{"formula": "Ca3MoO6", "sg": "R-3", "case": "(12-32) surface", "xc": "r²SCAN", "surface energy [J/m²]": 1.04}
{"formula": "Y-Ni-Sn compound Y2Ni2Sn", "sg": "Immm, orthorhombic", "case": "(013) slab, spin-paired calculation", "xc": "GGA-PBEsol", "surface energy [J/m²]": 1.42}